First-principles data

| Compound | System | Theory | Remark | Theoretical band centre of the minority-spin C p impurity band in the band gap above the VBM [eV] | Theoretical minimum energy of the minority-spin C p impurity band in the band gap, measured from the valence-band edge [eV] | Theoretical upper edge of the minority-spin C p in-gap level relative to the VBM [eV] | Percent occupancy of the minority-spin C p level in the forbidden gap [%] | Fraction on the carbon atom of the minority-spin C p level in the gap [%] |
|---|---|---|---|---|---|---|---|---|
| InAlP2 (space group P-4m2) with 12.5% of the Al atoms replaced by C (1.4×10²¹ cm⁻³) | ordered alloy, charge-neutral dopants repeated periodically, cell at the pristine-host r2SCAN lattice, dopant site symmetry m (Cs), spin-orbit omitted | r²SCAN | not checked against measurements; another form is close in energy, and other methods may prefer it; the valence band edge is ill-defined | 1.50 | 1.40 | 1.56 | 0.0 | 31 |